Simulation summary

## B4MoOs in Pmma, no. 51
r2SCAN results
volume per atom: 9 Å3/atom

## La12Ru36Si23B in P-6m2
r2SCAN results
bulk modulus B0: 184 GPa